Simulation summary

Pd2AuIn2 (P4/mbm) by GGA-PBEsol (remark: without LO-TO splitting) -> top zone-centre optical mode 228 cm-1
La2SeF2Cl2 (R-3m), sheet, 1 layer by rev-vdW-DF2 -> EA 4.14 eV
C₅Hf₃Ti₂ (Immm, orthorhombic), neutral vacancy on the carbon sublattice (site 3 of 3), calculated in a cell of 30 atoms by HSE -> electronic DOS in a window of about ±0.4 eV centered on the Fermi energy 0.125 states/eV per atom
V2PdAgS4 (P-3m1), (11-20) surface, 7.8 Å film by GGA-PBEsol -> specific surface energy 1.21 J/m^2
Al₄CuPd₂ (P4/mmm, tetragonal), tin substituting for aluminum, substituted fraction x = 1/16 by GGA-PBEsol -> energy of substitution 0.84 eV
NiPt₂Si₃Ti₃(11-20) surface (P3m1, trigonal), 6.1-Å-thick slab by r2SCAN+rVV10 -> WF 4.27 eV
inverse Heusler AlCoFe₂(110) surface, 8.0-Å-thick slab by EAM (force field) -> specific surface energy 1.58 J/m^2
Al₅Mn(10-10) surface (P-62m, hexagonal), 16.2-Å-thick slab by r²SCAN -> WF 3.78 eV
In3GaN4 (P-4m2), neutral In vacancy (site 2 of 2), 32-atom cell, from the pure elements by GAM (remark: doubtful: it includes the strain energy of another functional's geometry) -> defect formation enthalpy ΔHf 5.13 eV
AsCa₂NZn(100) surface (P2₁/m, monoclinic), 12.7-Å-thick slab by GGA-PBEsol -> ionisation energy 2.33 eV
Au₃Sc₄Sn(10-10) surface (R-3m, rhombohedral), 5.6-Å-thick slab by r²SCAN -> mean NN distance 2.746 Å, height difference between the highest and lowest nuclei in the film 4.434 Å, smallest interatomic separation 2.644 Å
Co₃Ta(0001) surface (P6₃/mmc, hexagonal), 10.3-Å-thick slab by GGA-PBEsol -> WF 5.01 eV
As₃Te₄Y₈Zn (R-3m, rhombohedral) by DFT-LDA -> electronic DOS in a window of about ±0.4 eV centered on the Fermi energy 0.443 states/eV per atom
As₂KNaRb₄ (P-6m2, hexagonal) by HSE -> V/N 38.7 Å3/atom
Pb₃SSe₃Sn (P1, triclinic), neutral vacancy on the lead sublattice (site 3 of 3), relative to the pure elements, supercell of 32 atoms by GGA-PBEsol -> defect formation enthalpy ΔHf 1.65 eV
ZrBr2I2 (P-1), neutral Br vacancy, 30-atom cell, from the pure elements by rVV10 (remark: doubtful: it relaxed to a cell whose proportions differ from the given one's by over 8%) -> defect formation enthalpy ΔHf 2.88 eV
CaLaSe₂(001) surface (I4₁/amd, tetragonal), 8.9-Å-thick slab by r2SCAN+SOC (remark: doubtful: it includes the strain energy of another functional's geometry) -> specific surface energy 0.50 J/m^2
rutile O₂V (P4₂/mnm, tetragonal) by GGA-PBEsol -> electronic DOS in a window of about ±0.4 eV centered on the Fermi energy 0.540 states/eV per atom, spin polarisation near the Fermi level 70.07 %, maximum spin magnetic moment on a single atom 0.858 μ_B
InS₂ (C2/m, monoclinic) by r2SCAN+D3(BJ) -> Hill shear modulus 15.74 GPa, Hill Young's modulus EH 41.31 GPa, Voigt-Reuss-Hill Poisson ratio ν_VRH 0.312
CaNbO₄ (P-1, triclinic) by HSE -> calculated energy band gap 4.73 eV
BaPtAl2 (Cmcm), (001) surface, 14.6 Å film by r²SCAN -> mean NN distance 2.723 Å, height difference between the highest and lowest nuclei in the film 13.19 Å, smallest interatomic separation 2.480 Å
Na₂PtS₂(010) surface (Immm, orthorhombic), 16.5-Å-thick slab by r²SCAN -> specific surface energy 0.52 J/m^2
SrMg6AlIn (P4mm) by MACE-MPA-0 (machine-learned potential) -> polycrystalline shear wave velocity 2.429 km s⁻¹, Debye temperature from elastic constants 275.8 K
Cd8S3Se5 (P3m1), neutral Cd vacancy (site 5 of 8), 48-atom cell by DFT-LDA (remark: doubtful) -> net spin magnetisation per cell 0.373 μ_B, maximum spin magnetic moment on a single atom 0.130 μ_B